DFT results

With r2SCAN+rVV10, we obtain for the ligand transfer F* + AlCl(CH3)2 → CH3* + AlFCl(CH3), which hands CH3 to a top Sc atom (originally bonded to 5 F) on ScF3(100) at its fivefold site (1.62 nm² surface cell) (remark: the product has a lower form) a d(C–Sc) of the new bond in the product of 2.17 Å.